Calculated properties

Compound  Functional  Hirshfeld partial charge on In in the reaction product [e]  Hirshfeld partial charge on Ge in the reaction product [e]
gas-phase reaction between In(CH3)3 and GeH2 yielding the insertion product In(GeH2CH3)(CH3)2  ωB97X-D3(BJ)  0.50  0.11